Computed values

With DFT-r2SCAN, we obtain for an extra Au atom in amorphous Ru50Zr50 (relaxed from the largest voids, mean over sites) (remark: this method missed its lab check; a learned potential made the glass; single hops understate the barrier to diffusion) a barrier of the easiest single hop of 1.02 eV.
With r2SCAN on HSE06 geometries, we obtain for a complex of Si-site Al and Si-site vanadium in 4H-SiC (4H polytype, charge -1, spin 1/2, on the hexagonal site of Si and the quasi-cubic site of Si, about Cs symmetry, nucleus: Si with 4 C at 1.84 to 1.90 Å, 3.11 Å from the atom with the most spin, mean of 2 alike) a net spin on the atom (in its Voronoi cell) of 0.009 electrons.
Calculations on the reaction Co(Me-amd)2* → Co(Me-amd)* + Me-amd* on Si-terminated CoSi2(111) precovered with 16.1 Si per nm² (1.49 nm² cell, Me-amd: N,N'-dimethylacetamidinate) with optB88-vdW//rev-vdW-DF2 (remark: the same calculation in rev-vdW-DF2 missed its lab check on clean surfaces' barriers; the saddle has no imaginary mode on a rigid slab) yield an activation barrier from the adsorbed reactant of 0.75 eV and an energy of the transition state relative to the gas-phase reactant of -3.20 eV.
With HSE06 ΔSCF on r2SCAN+rVV10 geometries, we obtain for an N atom (in C6H18N3Zr; bonded to 2 C and Zr; one of 3 alike) of the adsorbed product of the step Ge-H* + Zr(NMe2)4 → Ge-Zr(NMe2)3* + HNMe2 on Ge(100)-(2×1):H with H–Ge–Ge–H dimers (coverage 0.78 per nm²) (remark: its lab check passed, but had no case like this; the product may have lower forms) a core-level N 1s binding energy (from the vacuum level of the adsorbate-free surface, calibrated to one measured line) of 402.93 eV.